DFT results

orthorhombic TiAg$_2$BaS$_4$ [#23], (010) surface plane, 10.5 Å thick film | HSE06 hybrid DFT | electron affinity (EA): 4.26 eV
rock-salt PbTe [Fm-3m], (001) surface, 12.9 Å film | PW91 (remark: doubtful: the k-points may have missed a band edge, or a crossing of bands) | electron affinity (EA): 3.28 eV; vs experiment: PbTe (cubic, Fm-3m): electron affinity 4.6 eV (298 K)